When Ni3SiO5 [P21/m] is calculated with r²SCAN+U, the formation energy is -1.54 eV/atom. When La$_{3}$GaP$_{4}$ [Pmc2$_{1}$] is calculated with r²SCAN+rVV10, the formation energy is -1.43 eV/atom. When YCrMoN4 [Cm] is calculated with r2SCAN, the formation energy is -0.92 eV/atom. When BiRu$_{2}$O$_{5}$ [Pnn2] is calculated with r²SCAN+rVV10, the formation energy is -1.08 eV/atom. We ran r²SCAN+rVV10 on Bi$_{2}$IrVTe$_{6}$ [P$\bar{1}$] and found that its formation energy is -0.29 eV/atom. We ran r²SCAN+U on SrMn$_{3}$O$_{4}$ [Cm] and found that its formation energy is -2.20 eV/atom. When MgSnO [Pmma] is calculated with r²SCAN+rVV10, the formation energy is -1.95 eV/atom. When BPO$_{4}$ (boron phosphate) [Pc] is calculated with r²SCAN0, the formation energy is -2.55 eV/atom. We ran r2SCAN on La$_{3}$O$_{4}$F [R$\bar{3}$m] and found that its formation energy is -3.86 eV/atom. We ran r2SCAN on ZrMoN2 [Pnma] and found that its formation energy is -1.28 eV/atom. We ran r2SCAN on Sc$_{2}$WOs$_{4}$IrB$_{2}$ [P4/mbm] and found that its formation energy is -0.55 eV/atom. We ran r²SCAN+rVV10 on Cu$_{3}$SF [P2$_{1}$] and found that its formation energy is -0.57 eV/atom. We ran r²SCAN+rVV10 on Au$_{2}$O$_{3}$Se$_{3}$S [C2/m] and found that its formation energy is -0.57 eV/atom. We ran r2SCAN on scheelite hafnium germanate and found that its formation energy is -2.83 eV/atom. When PbSn$_{2}$ [C2/m] is calculated with r2SCAN, the formation energy is 0.08 eV/atom. We ran r²SCAN+rVV10 on Ag$_{6}$Au$_{2}$Te$_{3}$S [R32] and found that its formation energy is -0.08 eV/atom.